Calculated properties

Task: estimate the PBE result for tetragonal RhBe2 (I4/mmm).
Answer: average volume per atom 10.0 A^3/atom